A neutral Al-on-Ga antisite (site 1 of 3) in InGa3Al2N6 (space group Cm) (24-atom cell) was studied in PBE, where its mean outward shift of the defect site's first shell of neighbours equals -0.053 Å and its largest shift of a host atom equals 0.058 Å.

An atomically thin sheet of NiPS3 (space group C2/m, #12) (2 layers thick) was studied in PBE+D3(BJ) (remark: not the ground state), where its cleavage energy equals 0.39 J/m².